Sb2SnSe5 (space group P1, no. 1) by SevenNet-l3i5+D3(BJ) (machine-learned potential) → heat of formation -0.18 eV/atom
AgCu (space group Pm-3m, no. 221) by PBEsol → heat of formation 0.11 eV/atom
SrHOBr (space group P63mc, no. 186) by SevenNet-l3i5 (machine-learned potential) → heat of formation -2.05 eV/atom
ScTaN2O (space group Pmc21) by r2SCAN → heat of formation -2.06 eV/atom
Rb2ZnCl4 (rubidium tetrachlorozincate) (space group I4/mmm, no. 139) by BEEF-vdW → heat of formation -1.75 eV/atom
MgLa2TiO6 (space group C2/m) by PBEsol → heat of formation -3.34 eV/atom
CaPb2SnTe4 (space group P4/mmm, no. 123) by HSE06 → heat of formation -0.75 eV/atom
Rb2CaCd2O4 (space group C2/m, no. 12) by MACE-MPA-0+D3(BJ) (machine-learned potential) → heat of formation -1.67 eV/atom
ZrNb3Al2C2 (space group P3m1) by PBEsol → heat of formation -0.62 eV/atom
Cd3HgZn2Se6 (space group Cm) by r2SCAN → heat of formation -0.68 eV/atom
ScRhPtSn (space group I-4m2, no. 119) by HSE06 → heat of formation -1.10 eV/atom
Sc2S2Se (space group Immm, no. 71) by rev-vdW-DF2 → heat of formation -2.04 eV/atom
AsInO3 (space group Pna21, no. 33) by r2SCAN → heat of formation -1.48 eV/atom
ordered ZrMo0.5W0.5Ge2Si2 (space group C222, no. 21) by LAK (remark: doubtful: it includes the strain energy of another functional's geometry) → heat of formation -0.15 eV/atom
Zn5S4Te (space group I-4m2) by LDA → heat of formation -0.76 eV/atom
HgZnSeTe (space group Cc) by LDA (remark: doubtful: it includes the strain energy of another functional's geometry) → heat of formation -0.35 eV/atom